First-principles data

compound & symmetry & system & theory & result \\
\hline
orthorhombic K2ZnGe2O6 & C2221, No. 20 & - & DFT-r2SCAN & clamped-ion dielectric permittivity ε(∞) 2.81; ionic dielectric constant 6.60; index of refraction 1.68; birefringence 0.032; electronic zero-frequency reflectivity R(0) 0.064; clamped-ion polarisability 15.2 Å³ per formula unit \\
AgBiS2 & R-3m & electrons & HSE06 + SOC & Seebeck coefficient at 300 K and a carrier concentration of 1e+18 cm⁻³ -449 μV K⁻¹; Seebeck coefficient at 300 K and a carrier concentration of 1e+19 cm⁻³ -259 μV K⁻¹; Seebeck coefficient at 300 K and a carrier concentration of 1e+20 cm⁻³ -89 μV K⁻¹; Seebeck coefficient at 300 K and a carrier concentration of 1e+21 cm⁻³ -31 μV K⁻¹ \\
La4N2Se2S & C2/m & - & HSE06 + SOC & intrinsic conductivity normalised by the relaxation time τ at 900 K 0.00034 ×10¹⁸ per Ω m s \\
JDF-L1 (Na2TiSi4O11·2H2O) & - & - & DFT-r2SCAN & first moment of the normalized sodium partial phonon density of states 189 cm-1; first moment of the normalized titanium partial phonon density of states 365 cm-1; first moment of the normalized hydrogen partial phonon density of states 1679 cm-1; first moment of the normalized silicon partial phonon density of states 607 cm-1; first moment of the normalized oxygen partial phonon density of states 478 cm-1 \\